Computed values

compound, symmetry, method, remark, density of states within about 0.2 eV of the Fermi level [states/eV per atom]
Ni₃Au₂AgPb₂, "Amm2, #38", OFR2, "doubtful: the average over energy may be far from the value at the Fermi level itself, and can even change the other way", 0.598